GaN(000-1) contacted by TiFe2Ga by r²SCAN with HSE06 band edges (remark: this method failed its lab check) => electron barrier 0.51 eV, hole barrier 2.64 eV
interfacial Se occupying the Si site in the C54-TiSi2(311)/Si(111) contact, 1.3×10¹⁴ per cm² by r²SCAN (remark: an idealized interface; this method failed its lab check) => electron barrier 0.27 eV, hole barrier 0.51 eV
NiSi on Si(110), with segregated F by r²SCAN with HSE06 band edges (remark: this method failed its lab check) => electron barrier 0.49 eV, hole barrier 0.62 eV
TaSe2/PdS2 monolayer junction by r²SCAN+rVV10 with HSE06 band edges (remark: this method failed a lab check: a barrier's change between two contacts, against spectra) => electron barrier 1.43 eV, hole barrier 0.807 eV
Ge(001) contacted by Zr2Cu by r²SCAN with HSE06 band edges (remark: this method failed its lab check) => electron barrier 0.56 eV, hole barrier 0.09 eV
Si(110) contacted by ScSn2 by r²SCAN with HSE06 band edges (remark: this method failed its lab check) => electron barrier 0.43 eV, hole barrier 0.69 eV
diamond(001) contacted by LaPd5 by r²SCAN with HSE06 band edges (remark: this method failed its lab check) => electron barrier 4.14 eV, hole barrier 1.15 eV
Au(111) on MgSiN2(010) (β-NaFeO2 structure) by r²SCAN+rVV10 with HSE06 band edges => electron barrier 3.36 eV
Ni2Si on Si(001), with segregated S by r²SCAN with HSE06 band edges (remark: this method failed its lab check) => electron barrier 0.41 eV, hole barrier 0.71 eV
Pt(111)/PtTe2 monolayer junction by r²SCAN+rVV10 with HSE06 band edges (remark: this method failed a lab check: a barrier's change between two contacts, against spectra) => electron barrier 0.994 eV, hole barrier -0.343 eV
Si(001) contacted by ZrSi2, with Pd segregated at the interface by r²SCAN with HSE06 band edges (remark: this method failed its lab check) => electron barrier 0.34 eV, hole barrier 0.77 eV
Zr3AlN(001) [Cmcm] on an AlSb(110) [F-43m] substrate by r²SCAN+rVV10 with HSE06 band edges (remark: this method failed a lab check: a barrier's change between two metals on one substrate) => electron barrier 1.02 eV, hole barrier 0.53 eV